DFT results

1. SnZn$_3$Se$_3$Te in R3m, #160: DFT (r2SCAN) D$_{calc}$ 5.140 g cm⁻³, average nearest-neighbor distance 2.535 Å, lattice parameter a 4.095 Å, lattice parameter c 45.34 Å, average of the 4 shortest interatomic distances from the Sn site 3.009 Å
2. Pt$_2$PdAl in Fmmm, #69: optB88-vdW electronic density of states near the Fermi level (within about 0.4 eV) 0.579 states/eV per atom
3. CaMnRhP$_2$ in I$\bar{4}$m2, #119: DFT (PBEsol) volume 15 A^3/atom
4. Ga3P2As in P3m1, +1.5% biaxial strain in the (0001) plane: r2SCAN-L volume 22 A^3/atom